First-principles data

HfSTe, two-dimensional crystal by r2SCAN -> average two-dimensional elastic modulus E2D 66.84 N/m
boron antimonide, two-dimensional crystal by revPBE+D3(BJ) -> average two-dimensional elastic modulus E2D 90.51 N/m
WSeTe, two-dimensional crystal by Stillinger-Weber (force field) -> average two-dimensional elastic modulus E2D 102.7 N/m
gallium telluride, two-dimensional crystal by r2SCAN -> average two-dimensional elastic modulus E2D 64.46 N/m
boron nitride, two-dimensional crystal by PBEsol -> average two-dimensional elastic modulus E2D 276.7 N/m
MoTe2, sheet by PBEsol -> average two-dimensional elastic modulus E2D 87.69 N/m
MoSTe, two-dimensional crystal by PBE -> average two-dimensional elastic modulus E2D 103.0 N/m
vanadium diselenide, two-dimensional crystal by MACE-MPA-0 (machine-learned potential) -> average two-dimensional elastic modulus E2D 56.73 N/m
SnS2, sheet by PET-OMAD-S+D3(BJ) (machine-learned potential) -> average two-dimensional elastic modulus E2D 66.82 N/m
WSe2, sheet by LAK -> average two-dimensional elastic modulus E2D 120.2 N/m
Sb2S3, sheet by PBE+D3 -> average two-dimensional elastic modulus E2D 71.88 N/m
Sc2Se2Te, two-dimensional crystal by PET-OMAD-S (machine-learned potential) -> average two-dimensional elastic modulus E2D 76.18 N/m